Calculated properties

* the reaction HF* → F* + H* on Ru(0001) precovered with 9.8 F per nm², 1.02 nm² cell: harmonic transition-state theory on r²SCAN+rVV10//rev-vdW-DF2 (remark: the same calculation in rev-vdW-DF2 missed its lab check on clean surfaces' barriers; an adsorbed state may be short-lived; the barrier may be too high, as the path starts above the reactants' lowest state; the layer rearranges into a higher form than its reference, and a lower one may exist) decadic logarithm of the forward rate coefficient in s⁻¹ at 200 °C -3.9, decadic logarithm of the forward rate coefficient in s⁻¹ at 300 °C -0.9, decadic logarithm of the forward rate coefficient in s⁻¹ at 400 °C 1.3
* beta-Ga2O3 in C2/m, Ga self-interstitial (Ga_i), charge +2, spin 1/2, about Cs symmetry, nucleus: O with 3 Ga at 1.85 to 1.98 Å, 2.94 Å from the atom with the most spin, mean of 2 alike: HSE06 (remark: this charge is never the stable one) ¹⁷O HFC principal value Aii (lowest in magnitude) -75.1 MHz, intermediate-magnitude principal value of the ¹⁷O hyperfine tensor -75.3 MHz, largest-magnitude principal value of the ¹⁷O hyperfine tensor -115 MHz, core correction A1c to the ¹⁷O Fermi-contact hyperfine coupling 9.54 MHz
* N on O's site in amorphous In-Ga-Zn oxide (In:Ga:Zn = 2:1:2), at an O site originally bonded to Ga at 1.90 Å, In at 2.04 Å, In at 2.11 Å, Fermi level at the conduction band minimum, against ½N2 and ½O2: DD-PBE0 (remark: a learned potential made the glass; not checked against measurements, and a related check on crystals missed; a single hole may be bound too weakly; one site in one model) E_form, charge state 0 4.77 eV
* electron-induced cleavage of a free Ti(SiH3)Cl3 molecule into neutral TiCl3, the SiH3⁺ fragment ion and 2 outgoing electrons: B2GP-PLYP-D3(BJ)//ωB97X-D3(BJ) (remark: not checked against measurements) thermodynamic energy threshold E_thr at 0 K 9.87 eV